We ran hybrid DFT (HSE06) on AlB2N2P (space group I-4m2) (+3% uniaxial strain along [110], other dimensions held) and found that its computed VBM–CBM gap is 2.11 eV.
When Mo3WIr2Cu2 (space group C222) is calculated with DFT (PBEsol), the average volume per atom is 14.0 Å³/atom.
We ran DFT (PBEsol) on ZrCuGe2 (zirconium copper germanide) (space group P4/nmm) and found that its phonon-limited basal-plane resistivity at 300 K is 19.20 μΩ·cm, its ρph(300 K) along c is 35.35 μΩ·cm, its electron-phonon coupling strength λ is 0.418 and its electronic mean free path ℓ at 300 K is 7.051 nm.
When Sc2InAl3N6 (space group Pm) is calculated with DD-RSH-CAM, the computed VBM–CBM gap is 3.14 eV.
When CaBi2S4 (calcium bismuth sulfide) (space group R-3m) is calculated with mBEEF, the directional harmonic mean hole mass ⟨1/mh*⟩⁻¹ is 0.860 m0.
We ran PBEsol+D3 on MgAs2P2 (space group P21/c) and found that its largest normal-mode wavenumber at the simulation cell's Brillouin-zone center is 419.6 cm-1 and its alloy formation enthalpy from the P21/c parent compounds MgP4 and MgAs4 is 42.19 meV atom⁻¹.
We ran DFT (PBEsol) on Mo4Si3Ge (space group C2/m) (remark: doubtful: it relaxed to a cell whose proportions differ from the given one's by over 8%) and found that its formation enthalpy is -0.20 eV per atom.
We ran hybrid DFT (HSE06) on KIO3 (space group Pmn21) and found that its computed lowest direct bandgap is 3.789 eV. When KIO3 (P1) is measured, the optical gap is 4.02 eV (single crystal, 298 K, optical absorption edge).
When HfNb2TiC4 (hafnium niobium titanium carbide) (space group P2/m) is calculated with DFT (PBEsol), the B0 is 288 GPa.
We ran DFT (PBEsol) on the Fe-Bi compound FeBi2 (space group Pnnm) (remark: doubtful: it relaxed to a cell whose proportions differ from the given one's by over 8%) and found that its DOS near EF (about ±0.2 eV) is 0.815 states/eV per atom, its spin polarisation in the vicinity of the Fermi level is -55.02 %, its VRH shear modulus G is 45.45 GPa, its Hill-averaged Young's modulus is 113.8 GPa, its maximum local spin moment is 1.322 Bohr magnetons and its Poisson's ratio from the Hill-averaged bulk and shear moduli is 0.251.
When the Rh-Ru-Al compound RhRu2Al3 (space group P4/mmm) is calculated with DFT (PBEsol), the formation enthalpy is -0.81 eV per atom.
We ran hybrid DFT (HSE06) on the Hf-Sc-Cu compound HfScCu (space group I4mm) and found that its DOS near EF (about ±0.2 eV) is 0.980 states/eV per atom and its mean Fermi velocity ⟨vF⟩ is 2.663 10⁵ m/s.
When 3R-MoS2 (-2% uniaxial strain along [1-100]) is calculated with HSE06+D3, the computed VBM–CBM gap is 1.62 eV.
When RbCrF6 (space group R-3) (-3.6% biaxial strain in the (0001) plane) is calculated with HSEsol (remark: without LO-TO splitting), the maximum zone-center phonon frequency (no LO-TO splitting) is 703 cm-1.
When CsRb2K2H5 (space group C2/m) is calculated with hybrid DFT (HSE06), the formation enthalpy is -0.19 eV per atom.
We ran HLE17 on ScAlN2 (space group C2/m) and found that its computed VBM–CBM gap is 1.93 eV.
When SrCd3In6O12Te (space group R3m) is calculated with r2SCAN+D3(BJ)-ATM (remark: doubtful), the one-third of the trace of the high-frequency dielectric tensor is 3.983 and the static refractive index n(0) averaged over directions is 1.996.
When the Ir-Fe-Ni compound Ir2FeNi (space group I-4m2) is calculated with hybrid DFT (HSE06), the computed VBM–CBM gap is 0.00 eV.
We ran DFT (r2SCAN) on the Zr-V-Cr compound Zr2VCr (space group R-3m) (on the lattice of Zr2VMo) and found that its DOS near EF (about ±0.4 eV) is 0.958 states/eV per atom, its spin polarisation in the vicinity of the Fermi level is -37.67 %, its largest normal-mode wavenumber at the simulation cell's Brillouin-zone center is 205.4 cm-1 and its maximum local spin moment is 3.147 Bohr magnetons.
When Co3PtN (cobalt platinum nitride) (space group Pm-3m) is calculated with MACE-MPA-0 (machine-learned potential), the longitudinal sound velocity vl (polycrystalline) is 5.652 km/s, the transverse sound velocity vt of the polycrystalline aggregate is 2.975 km/s and the Debye temperature ΘD from the average sound velocity is 450.3 K.
When CdHg3SSeTe2 (space group Cm) is calculated with DFT (r2SCAN), the average volume per atom is 31.4 Å³/atom.
We ran HISS on Y3GaN (yttrium gallium nitride) (space group Pm-3m) and found that its DOS near EF (about ±0.4 eV) is 0.338 states/eV per atom.
When CaMgBi (space group I4/mmm) is calculated with DFT (PBEsol), the DOS near EF (about ±0.2 eV) is 0.244 states/eV per atom, the VRH shear modulus G is 25.62 GPa, the Hill-averaged Young's modulus is 63.57 GPa, the C11 is 75.99 GPa, the C12 is 34.87 GPa and the C13 is 15.48 GPa.
When the Ba-Cd-In compound Ba2CdIn (space group Fm-3m) is calculated with DFT (PBEsol) (remark: without LO-TO splitting), the maximum zone-center phonon frequency (no LO-TO splitting) is 93 cm-1.